First-principles data

Crystal & Space group & Theory & Average volume per atom [Å³/atom] \\
\hline
intermetallic Sc4Pd5Ag & P4/mmm, tetragonal & PET-OMat-S (machine-learned potential) & 18 \\
TaMoAs2 (tantalum molybdenum arsenide) & P-3m1, trigonal & r²SCAN & 17 \\